{"formula": "Cd₂MgS₂Se(1 0 0) surface", "sg": "Imm2, #44", "case": "8.3 Å film", "xc": "HSE06", "avg. NN distance rNN [Å]": 2.476, "slab thickness between the outermost nuclei [Å]": 6.622, "minimum interatomic distance [Å]": 2.405}
{"formula": "Al₇Ti₃", "sg": "P-1, #2", "case": "substitutional Sn on the Al site (site 3 of 4), 1 in 21", "xc": "r2SCAN+SOC", "remark": "doubtful: it includes the strain energy of another functional's geometry", "ΔE_sub [eV]": 0.84}
{"formula": "Ta5WMo6", "sg": "Immm", "case": "neutral O interstitial, 24-atom cell", "xc": "vdW-DF-cx", "electronic density of states near the Fermi level (within about 0.4 eV) [states/eV per atom]": 0.554}
{"formula": "AlB₂(11-20) surface", "sg": "P6/mmm, #191", "case": "9.0 Å film", "xc": "PBEsol", "surface energy [J/m^2]": 2.35}
{"formula": "ZnTl₁₃Ba₇S₁₄", "sg": "R3, #146", "xc": "LDA+U", "largest local spin magnetic moment μ_spin [Bohr magnetons]": 0.091}
{"formula": "Ga₈Co₄Y", "sg": "I4/mmm, #139", "case": "neutral H interstitial defect, 26-atom cell, from the pure elements", "xc": "HSE06", "remark": "doubtful: it includes the strain energy of another functional's geometry", "defect formation energy [eV]": 0.00}
{"formula": "Sn₃Cu₁₀Li₂Y₆Ge₉", "sg": "P2, #3", "case": "far pair", "xc": "HSE06", "remark": "doubtful: it includes the strain energy of another functional's geometry", "energy change ΔE on forming the pair from isolated defects [eV]": 0.009}
{"formula": "ZnRh₃Nb₂", "sg": "P4/mmm, #123", "case": "neutral Zn vacancy, 24-atom cell", "xc": "MS0", "electronic density of states near the Fermi level (within about 0.4 eV) [states/eV per atom]": 0.803}